SrIn2As2(11-20) slab (P6_3/mmc, #194), film thickness 4.3 Å
functional: PBE
CBM depth below vacuum: 3.1 eV

Sc2AlN3, thin film exposing the (10-10) face, ~8 Å thick ({211} of the parent cubic lattice), outermost Sc replaced by Ga
functional: PBE
CBM depth below vacuum: 5.2 eV

BaTlSiH(11-20) slab (P3m1, #156), film thickness 6.8 Å
functional: LDA
CBM depth below vacuum: 3.9 eV

wurtzite BP (P63mc), (11-20) surface, 9.5 Å film
functional: RPBE
CBM depth below vacuum: 4.2 eV

trigonal lithium hexafluorozirconate(10-10) slab, film thickness 17.2 Å
functional: LAK
CBM depth below vacuum: 1.9 eV

MgHgZnS3(11-20) slab (P3m1, #156), film thickness 7.9 Å
functional: RPBE+U
CBM depth below vacuum: 4.0 eV

ordered AlTe0.25Se0.25S0.5, neutral V_S center (site 2 of 2) in a sheet, simulation box of 32 atoms
functional: PBEsol
remark: doubtful
CBM depth below vacuum: 4.3 eV

wurtzite AlP (P63mc), (10-10) surface, 10.0 Å film
functional: LAK
CBM depth below vacuum: 3.7 eV

ordered Sc0.5In0.5N(11-20) slab (R-3m, #166), film thickness 11.5 Å
functional: PBE
CBM depth below vacuum: 3.8 eV

Sn3GeSe4 (Cm), sheet, 1 layer
functional: PBE
remark: doubtful
CBM depth below vacuum: 3.5 eV

TiGeO4(100) slab (Cmmm, #65), film thickness 9.6 Å
functional: PW91
CBM depth below vacuum: 6.5 eV

theta-aluminum oxide(001) slab, film thickness 22.0 Å
functional: PBE
CBM depth below vacuum: 3.7 eV
experimental value: Al2O3 (amorphous): electron affinity = 3 eV